First-principles data

orthorhombic Ba2In2O5, hole self-trapping
functional: DFT (r2SCAN)
remark: no self-trapped carrier was found
E_trap: 0.00 eV

Ca2Al2Hf2O9 (Pbcn, orthorhombic), excess electron self-trapped as a small polaron
functional: DFT (r2SCAN)
E_trap: 0.68 eV
depth of the level below the bottom of the conduction band: 1.93 eV
strain energy of the distorted lattice: 1.25 eV
hopping barrier: 0.12 eV

Ra2In2O5 (Ima2), self-trapped electron
functional: DFT (r2SCAN)
remark: no self-trapped carrier was found
E_trap: 0.00 eV

monoclinic WO3 (P21/c, monoclinic), excess electron self-trapped as a small polaron
functional: DFT (r2SCAN)
remark: no self-trapped carrier was found
E_trap: 0.00 eV

minrecordite CaZn(CO3)2, hole self-trapping
functional: DFT (r2SCAN)
E_trap: 0.79 eV
energy level above the valence band maximum: 1.93 eV
strain energy of the distorted lattice: 1.14 eV
hopping barrier: 0.25 eV

Sr3Te2S (I4/mmm), self-trapped electron
functional: r2SCAN+rVV10
remark: no self-trapped carrier was found
E_trap: 0.00 eV

γ-Ge3N4, hole self-trapping
functional: DFT (r2SCAN)
remark: no self-trapped carrier was found
E_trap: 0.00 eV

GaS (R-3m, rhombohedral), hole self-trapping
functional: r2SCAN+rVV10
remark: no self-trapped carrier was found
E_trap: 0.00 eV

LiTaO2 (P63/mmc, hexagonal), excess electron self-trapped as a small polaron
functional: DFT (r2SCAN)
remark: no self-trapped carrier was found
E_trap: 0.00 eV

Be2PN3 (Cmc21, orthorhombic), hole self-trapping
functional: DFT (r2SCAN)
E_trap: 0.08 eV
energy level above the valence band maximum: 1.37 eV
strain energy of the distorted lattice: 1.29 eV
hopping barrier: 0.08 eV

InSiTe (R-3m, rhombohedral), excess electron self-trapped as a small polaron
functional: r2SCAN+rVV10
remark: no self-trapped carrier was found
E_trap: 0.00 eV

InSb2S4Cl (C2/m), self-trapped electron
functional: r2SCAN+rVV10
remark: no self-trapped carrier was found
E_trap: 0.00 eV

ZnAl10O16 (R3m, rhombohedral), excess electron self-trapped as a small polaron
functional: DFT (r2SCAN)
remark: no self-trapped carrier was found
E_trap: 0.00 eV

Ba2Sr3As4 (P21/c, monoclinic), hole self-trapping
functional: r2SCAN+rVV10
E_trap: 0.06 eV
energy level above the valence band maximum: 0.34 eV
strain energy of the distorted lattice: 0.28 eV

Sn3O4 (P21/c, monoclinic), hole self-trapping
functional: r2SCAN+rVV10
remark: no self-trapped carrier was found
E_trap: 0.00 eV

Ba3HfF10 (Cmcm, orthorhombic), hole self-trapping
functional: DFT (r2SCAN)
E_trap: 1.91 eV
energy level above the valence band maximum: 4.62 eV
strain energy of the distorted lattice: 2.71 eV